## adsorbate-free Mo (110) facet, F atom (bonded to Si) of intact adsorbed SiF2, at a coverage of 0.89/nm²
r2SCAN+rVV10 results
interatomic distance between bonded F and Si atoms: 1.59 Å
perpendicular height above the outermost heavy atom of the adsorbate-free substrate: 3.5 Å

## fluorinated wurtzite ZnO(0001), with 5.6 bridging F per nm², surface F atom (bonded to Si of the adsorbate; 0.7 Å above the adsorbate-free surface's top heavy atom) beside reacted SiMe3Cl (split into C3H9FSi (with F from the slab, with no bond to the surface) and Cl (on Zn)), at a coverage of 0.92/nm²
r2SCAN+rVV10 results
remark: the slab has an unscreened polarization field; other products may be lower
F(surface)-Si(adsorbate) bond distance: 1.66 Å